Within r2SCAN+rVV10, Bi substituting for Te (next to 3 Hg and 1 Zn) in HgZnTe2 (Pmn21) (1 in 16) is found to have an energy of substitution of 1.49 eV.

Within r²SCAN, Sr<sub>2</sub>AgGa<sub>4</sub>Ge<sub>3</sub> (No. 21) is found to have an a-axis lattice constant of 6.462 Å, a b-axis length of 6.546 Å and a unit-cell parameter c of 10.28 Å.

Within r²SCAN, CuHfNS (No. 166) is found to have an a-axis lattice constant of 3.634 Å, a unit-cell parameter c of 29.39 Å, a D<sub>calc</sub> of 8.538 g/cm³, a mean distance to the closest neighbouring atom of 2.233 Å and a shortest nearest-neighbor distance of 2.140 Å.

Within HSE06, a (11-20) film of VTlF2 (about 10 Å thick (on the ordered crystal's own axes), with Al for the outermost Tl) is found to have a calculated E<sub>gap</sub> of 0.00 eV.

The Bi<sub>Nb</sub> defect in Nb<sub>2</sub>WMoSe<sub>8</sub> (No. 187) (1 of 6 replaced) was studied in GFN1-xTB (tight binding) (remark: doubtful: it relaxed to a cell whose proportions differ from the given one's by over 8%), where its near-Fermi-level density of states (DOS, window half-width ≈ 0.4 eV) equals 0.522 states/eV per atom.

Within HSE06, the Se<sub>B</sub> defect in magnesium boronitride (No. 194) (with 12.5% selenium) is found to have a calculated E<sub>LUMO</sub> − E<sub>HOMO</sub> of 1.473 eV, a total spin moment per cell of 1 μ_B and a maximum site-projected spin moment of 0.184 μ_B.

Within r²SCAN, Ti<sub>2</sub>NiAu (No. 99) is found to have a calculated E<sub>gap</sub> of 0.00 eV.

ScWN3 (P21/m) was studied in optB88-vdW (remark: doubtful: it includes the strain energy of another functional's geometry), where its ΔE<sub>f</sub> equals -1.38 eV per atom.

Ta2WS5Se (Cm) was studied in LDA, where its near-Fermi-level density of states (DOS, window half-width ≈ 0.2 eV) equals 0.573 states/eV per atom.

Within PBEsol+SOC, Fe<sub>3</sub>Ir<sub>8</sub> (No. 12) is found to have a near-Fermi-level density of states (DOS, window half-width ≈ 0.4 eV) of 1.080 states/eV per atom, a maximum site-projected spin moment of 2.280 μ_B and a highest atom-resolved orbital moment m<sub>L</sub> in absolute value of 0.101 μ_B.

Within HSEsol, the Zn<sub>In</sub> defect in PdAu<sub>5</sub>In<sub>2</sub> (No. 55) (with 12.5% zinc) is found to have a near-Fermi-level density of states (DOS, window half-width ≈ 0.4 eV) of 0.280 states/eV per atom.

The (010) facet of B<sub>5</sub>P<sub>2</sub>AsSb<sub>2</sub> (No. 44) (3.4 Å thick) was studied in r²SCAN, where its mean distance to the closest neighbouring atom equals 1.936 Å, its height difference between the highest and lowest nuclei in the film equals 6.865 Å and its shortest nearest-neighbor distance equals 1.826 Å.

Within r²SCAN, the (001) facet of CaMg<sub>4</sub>Ag<sub>2</sub> (No. 136) (4.5 Å thick) is found to have a mean distance to the closest neighbouring atom of 2.814 Å, a height difference between the highest and lowest nuclei in the film of 2.380 Å and a shortest nearest-neighbor distance of 2.754 Å.

LuNbSi (No. 129) was studied in r²SCAN, where its V/N equals 19.7 Å³ per atom.

The neutral V<sub>Y</sub> defect (site 2 of 2) in Y<sub>3</sub>Ni<sub>7</sub>Ge<sub>4</sub> (No. 12) (28-atom supercell, referenced to the pure elements) was studied in HSE06 (remark: doubtful: it includes the strain energy of another functional's geometry), where its formation energy equals 4.21 eV.

A (110) surface slab of Sc<sub>2</sub>Au<sub>3</sub>Ag (roughly 12 angstroms thick) was studied in SG4, where its work function φ equals 4.11 eV.

Within PBEsol, Cu substituting for Mg in MgLa2MnO6 (R-3) (1 in 4) (remark: doubtful) is found to have an energy of substitution of 4.87 eV.

Within PBEsol, Au<sub>2</sub>SeCl<sub>2</sub> (No. 2) is found to have a calculated E<sub>gap</sub> of 0.17 eV.

Within SG4, the Cu<sub>Au</sub> defect in Pd<sub>2</sub>AuZn (No. 123) (1 of 8 replaced) is found to have an energy of substitution of 0.15 eV.

The (001) facet of Zr<sub>6</sub>N<sub>2</sub>O (No. 58) (9.7 Å thick) was studied in vdW-DF2, where its calculated E<sub>gap</sub> equals 0.00 eV.

The neutral V<sub>Pd</sub> defect (site 2 of 2) in CaPd<sub>6</sub>In<sub>6</sub> (No. 12) (supercell of 26 atoms) was studied in PBEsol, where its near-Fermi-level density of states (DOS, window half-width ≈ 0.4 eV) equals 0.476 states/eV per atom.

Within PBEsol+D3(BJ), the (010) facet of AgCdInSe<sub>3</sub> (No. 8) (8.5 Å thick) is found to have an EA of 4.44 eV.

Within HSE06, a neutral Sb vacancy (site 4 of 4) in Ga7PAs2Sb4 (Imm2) (28-atom cell, from the pure elements) (remark: doubtful: it includes the strain energy of another functional's geometry) is found to have a formation energy of 2.98 eV.

A neutral Si-on-Ge antisite (site 3 of 4) in Ge4Si (C2/m) (30-atom cell, Si-rich) was studied in PET-MAD-S 1.6 (machine-learned potential), where its formation energy equals 0.00 eV.